Computed values

Ta2Nb2C3S2 [R-3m] by r2SCAN+D4 -> net spin moment 0.00 μ_B/atom
Pd4Ag3Zn [P4/mmm], spin-orbit: if heavy by r2SCAN -> r2SCAN electron-phonon resistivity at 300 K in the lowest-resistivity direction, including any SOC correction 2.40 μΩ-cm, r2SCAN electrical resistivity anisotropy ratio (max/min, including any SOC correction) 1.08, electrical resistivity due to phonon scattering at 77 K in the Ziman approximation, using r2SCAN with any correction for spin-orbit interaction 0.44 μΩ-cm, (1/ρ)(dρ/dT) of the phonon-limited resistivity at 300 K in r2SCAN with any SOC correction 0.353 % per K, Drude scattering time τ at 300 K 46.5 fs, r2SCAN plasma frequency 6.54 eV
Sc4Mg9N3 [R-3m] by r2SCAN -> density ρ 2.46 g/cm³, energy relative to the most stable decomposition products 4 meV/atom, cohesive energy per atom 3.69 eV per atom, DOS(EF) 0.36 per eV per atom
LiCdBS3 [Cc] by r2SCAN+rVV10 -> heat of formation -0.85 eV per atom
Ba3Te2O9 [P63/mmc] by r2SCAN -> net spin moment 0.00 μ_B/atom
HfB4O8 [P-31m], temperature: 300 by Boltzmann equation in PET-MAD, on a structure that the potential relaxed and DFT didn't -> MLIP-BTE ⟨κ_lat⟩ at 300 K 14.27 W m-1 K-1, MLIP-BTE lattice thermal conductivity κL in the best-conducting direction at 300 K 14.74 W m-1 K-1, κL along the lowest-κ direction at 300 K (MLIP, BTE) 14.04 W m-1 K-1, κL anisotropy (max/min) at 300 K from the phonon BTE with an ML potential 1.05, isotropic average of κl at 300 K in the absence of isotopic disorder (MLFF-based Boltzmann transport calculation) 14.52 W m-1 K-1, average phonon linewidth as a percentage of frequency at 300 K from a BTE calculation with a machine learning potential (MLP) 1.02 %
LuYO3 [P63cm], (11-20) surface plane by r2SCAN -> IP 5.30 eV
ScAlTeO6 [P312], (11-22) surface plane by r2SCAN -> specific surface energy 1.45 J/m²